{"formula": "TiN", "sg": "Fm-3m", "case": "adsorbed atomic Cl on the (100) surface, unreconstructed, with the step along [010], on the vicinal (501) surface with terraces 10.5 Å wide, one Cl per 8.4 Å of step, with Cl in the terrace's middle, bonded to 1 Ti of the terrace", "xc": "r2SCAN+rVV10 on rescaled PBEsol geometries", "remark": "not checked against measurements", "E − E(most stable terrace site) [eV]": 0.08}
{"formula": "Si(110), with one H on each top Si atom", "case": "etch step (*Si)Si(OH)3 + H2O(g) → *SiH + Si(OH)4(g) (H2O breaking the last Si-Si back bond; once the site has reacted with 2 H2O), 1.25 nm² cell", "xc": "HSE06-D3(BJ)//r2SCAN+rVV10 with a CCSD(T) cluster correction", "remark": "r2SCAN+rVV10 missed its lab check on barriers; may include the relief of strain in an etched pit", "ΔE‡_rev (adsorbed products → TS) [eV]": 3.64}
{"formula": "the reaction AlH* → Al* + H* on Pt(111)", "xc": "harmonic transition-state theory on rev-vdW-DF2", "remark": "this method missed its lab check on barriers; no saddle, as the path falls straight to the products", "log10 of the forward rate constant in s⁻¹ at 200 °C": 11.2, "log10 of the forward rate constant in s⁻¹ at 300 °C": 11.6, "log10 of the forward rate constant in s⁻¹ at 400 °C": 11.8, "log10 of the reverse rate constant in s⁻¹ at 300 °C, per site at unit coverages": 11.3}
{"formula": "zinc oxide", "case": "palladium atom occupying a zinc lattice site, -1 charge state, S = 1/2, symmetry close to Cs", "xc": "HSE06", "summed spin population Σρ(O) [electrons]": 0.20, "summed spin population Σρ(Pd) [electrons]": 0.77, "summed spin population Σρ(Zn) [electrons]": 0.03}
{"formula": "Al3Sc", "sg": "Pm-3m", "case": "L12 structure, under a constant hydrostatic pressure of 4 GPa, in shear on (111) along [11-2], other stresses relaxed, stress and strain counted from the hydrostatic state", "xc": "RPBE", "remark": "not checked against measurements", "ideal shear strength τ_max (first peak of true stress vs. strain) [GPa]": 6.90, "shear strain (engineering) at peak stress [%]": 19.9}
{"formula": "AlI3* → AlI2* + I* on Br-precovered, Al-terminated Al3Ti(110) (8.6 Br/nm²)", "case": "lateral cell area: 1.4 nm²", "xc": "harmonic transition-state theory on RPBE//rev-vdW-DF2", "remark": "the surface itself rearranges; the layer rearranges into a lower form than its reference; an adsorbed state may be short-lived; it may split as it lands; the layer has a lower arrangement that the search missed; counts from the reactant's rearranged layer; the top may be too high, as its layer is in a higher form than the reactant's; may include a further rebuilding of the surface; may be too fast, as any rise to the separated fragments isn't counted", "log10 of the forward rate constant in s⁻¹ at 200 °C": -8.8, "log10 of the forward rate constant in s⁻¹ at 300 °C": -5.1, "log10 of the forward rate constant in s⁻¹ at 400 °C": -2.6}
{"formula": "C2 adsorbed on Al/Co-terminated CoAl(110) precovered with 14.3 Al per nm²", "case": "0.91 nm² cell", "xc": "r2SCAN+rVV10//rev-vdW-DF2", "remark": "the same calculation in rev-vdW-DF2 missed its lab check on clean surfaces; an adsorbed state may be short-lived; the program warned about an electronic state; the slab's lower magnetic state isn't used", "change in adsorption energy relative to the clean surface (positive = weaker binding) [eV]": 0.37}
{"formula": "pristine (110) face of RuAl", "case": "ordered monolayer of the phosphonic acid C6H2F5O3P (R-PO(OH)2 → RPO3H* + ½ H2, R = pentafluorophenyl), packing density 3.99 molecules/nm², 2 per supercell", "xc": "optB88-vdW on rev-vdW-DF2 geometries", "remark": "not checked against measurements; r2SCAN+rVV10's magnetism here may be an artefact; noisy by about 0.05 eV", "substrate workfunction (WF) before SAM deposition [eV]": 4.92}
{"formula": "beta-gallium oxide", "case": "calcium atom occupying a gallium lattice site adjacent to a germanium atom occupying a gallium lattice site, charge 0, on the Ga site with 6 O at 1.94 to 2.07 Å and the Ga site with 4 O at 1.84 to 1.87 Å, atom: O with 1 Ge at 1.73 Å, 1 Ga at 1.84 Å and 1 Ca at 2.21 Å, 1.7 Å from the defect", "xc": "HSE06 ΔSCF on r2SCAN geometries", "remark": "such values missed their lab check", "O 1s binding energy shift with respect to the corresponding site in the pristine bulk [eV]": 0.31, "O 1s BE shift referenced to the mean over O sites in the pristine host [eV]": 0.44}
{"formula": "low-density amorphous form of SiO2", "case": "reaction Si-O + H2 → Si-H + H-O of one molecule with one Si-O bond, scission of a representative 1.61 Å bond, with 4 O around the attacked silicon and 2 Si subtending 146° at the leaving oxygen", "xc": "r2SCAN+rVV10", "remark": "the glass is a bond-switching model", "zero-point energy correction to the pre-reaction complex energy (relative to the free gas and the empty glass) [eV]": 0.08}
{"formula": "electron-impact dissociative attachment of Zn(SiCl3)Cl gas forming Zn(SiCl3) and Cl⁻", "xc": "CCSD(T)//ωB97X-D3(BJ)", "remark": "not checked against measurements", "0 K thermochemical threshold energy [eV]": 1.02}
{"formula": "GeTe", "sg": "R3m", "case": "polar rhombohedral structure, in compression along [10-10], other stresses relaxed", "xc": "r²SCAN", "remark": "past the first instability in r2SCAN", "transverse strain along [-12-10] at 20% compressive strain [%]": 8.2, "transverse strain along [-12-10] at 21% compressive strain [%]": 9.6, "transverse strain along [-12-10] at 21.7% compressive strain [%]": 10.6, "transverse strain along [-12-10] at 22% compressive strain [%]": 11.2, "transverse strain along [-12-10] at 22.5% compressive strain [%]": 12.3, "transverse strain along [-12-10] at 23% compressive strain [%]": 13.5}